* PdPtCo6 (Fm-3m): GGA-PBEsol mean atomic volume 11.6 Å³/atom